ScS2 (C2/m) | PBEsol | mean electronic relative permittivity: 9.463 | long-wavelength refractive index (mean over directions): 3.076
Al5InN6 (P31m) | r2SCAN | mean electronic relative permittivity: 4.617 | long-wavelength refractive index (mean over directions): 2.149 | birefringence (extraordinary less ordinary index): 0.046
Al3InS2Se4 (P1) | PBEsol | mean electronic relative permittivity: 6.262 | long-wavelength refractive index (mean over directions): 2.502
ordered In0.75Al0.25P (I-42m) | r2SCAN | mean electronic relative permittivity: 8.931 | long-wavelength refractive index (mean over directions): 2.989
ordered Mg0.25Cd0.75S0.75Se0.25 (P3m1) | r²SCAN+D4 | mean electronic relative permittivity: 5.139 | long-wavelength refractive index (mean over directions): 2.267
Cd2Zn4S2TeSe3 (C2) | r2SCAN | mean electronic relative permittivity: 6.416 | long-wavelength refractive index (mean over directions): 2.533
Nb2YKCs2O8 (P3m1) | r²SCAN+D3(BJ) | mean electronic relative permittivity: 3.155 | long-wavelength refractive index (mean over directions): 1.776 | birefringence (extraordinary less ordinary index): 0.009
LiTa2NbO8 (Cm) | r2SCAN | mean electronic relative permittivity: 4.274 | long-wavelength refractive index (mean over directions): 2.067
SnLiRbCl6 (P312), at 2 GPa | BLYP | mean electronic relative permittivity: 2.827 | long-wavelength refractive index (mean over directions): 1.681 | birefringence (extraordinary less ordinary index): -0.072
palmierite-type Nb2Ba3O8 | PBEsol | mean electronic relative permittivity: 3.888 | long-wavelength refractive index (mean over directions): 1.972 | birefringence (extraordinary less ordinary index): 0.035
La3O4I (P4/mmm) | AM05 | mean electronic relative permittivity: 4.677 | long-wavelength refractive index (mean over directions): 2.163 | birefringence (extraordinary less ordinary index): -0.163
ordered AgCl0.75Br0.25 (I-42m) | r²SCAN+D3(BJ) | mean electronic relative permittivity: 3.692 | long-wavelength refractive index (mean over directions): 1.921
chalcopyrite silver aluminum selenide | r2SCAN | mean electronic relative permittivity: 6.099 | long-wavelength refractive index (mean over directions): 2.470; vs experiment: refractive index 2.47 (chalcopyrite)
Cd6S4TeSe (Cm) | r2SCAN | mean electronic relative permittivity: 5.947 | long-wavelength refractive index (mean over directions): 2.439
BeKSb (P63/mmc) | EV93 | mean electronic relative permittivity: 7.536 | long-wavelength refractive index (mean over directions): 2.745
BiInRb2Br6 (R3) | PBEsol (remark: doubtful) | mean electronic relative permittivity: 5.341 | long-wavelength refractive index (mean over directions): 2.311